Computed values

Calculations on CaZr₂N₃ [P3̄m1] (wavelength: 633, thickness: 10) with PBEsol, from the optical spectrum yield a plasma energy of the free electrons of 4.36 eV. Calculations on Ni₂RhIr₂ [C2/m] (wavelength: 633, thickness: 10) with r²SCAN+rVV10, from the optical spectrum yield a plasma energy of the free electrons of 4.38 eV. Calculations on Sr₃YO₄ [Pm3̄m] with r²SCAN, from the optical spectrum yield a plasma energy of the free electrons of 3.79 eV. With r²SCAN+rVV10, from the optical spectrum, we obtain for Ta₃Se₂ [I4/mmm] a plasma energy of the free electrons of 4.37 eV.